Computed values

r2SCAN gives a (100) slab of cubic intermetallic ScTiFe$_4$ [F$\bar{4}$3m] (terminated by half a plane of Sc, with 2 Fe beneath) a moment within spheres of topmost atoms (Sc) of 0.57 μB, a moment within spheres of topmost atoms (Fe) of 2.89 μB and a moment within spheres of topmost atoms (Ti) of 1.43 μB.
r2SCAN+U gives the (11-20) surface of grattarolaite (Fe3O3(PO4)) [R3m] (ending in half a plane of FeO over half a plane of FeO and O) a moment within spheres of topmost atoms (Fe) of 3.67 μB.
r2SCAN+U predicts that a (010) slab of monoclinic Sr$_3$NiScO$_6$ (strontium nickel scandium oxide) [C2/c] (terminated by 2 Sr, with 2 O beneath) has a moment within spheres of topmost atoms (Ni) of 1.01 μB.
r2SCAN predicts that a (001) slab of orthorhombic intermetallic EuMgPb [Pnma] (Eu-terminated, with Pb beneath) has a moment within spheres of topmost atoms (Eu) of 6.98 μB.
r2SCAN+U predicts that a (110) slab of triclinic FeSnF$_6$ (iron tin fluoride) [P$\bar{1}$] (F-terminated, with 2 F beneath) has a moment within spheres of topmost atoms (Fe) of 3.42 μB.
r2SCAN+rVV10 predicts that a (110) slab of triclinic Rb$_4$Fe$_2$S$_5$ (rubidium iron sulfide) [P$\bar{1}$] (Rb-terminated, with 2 Rb beneath) has a moment within spheres of topmost atoms (Fe) of 3.42 μB.
r2SCAN+rVV10 gives a (001) slab of monoclinic Ba$_2$GdCl$_7$ (barium gadolinium chloride) [P2$_1$/c] (Cl-terminated, with Ba, Cl and Cl beneath) a moment within spheres of topmost atoms (Gd) of 6.95 μB.
r2SCAN predicts that the (10-11) surface of ZnIrF6 [R-3] (ending in half a plane of Zn over F) has a moment within spheres of topmost atoms (Ir) of 0.45 μB.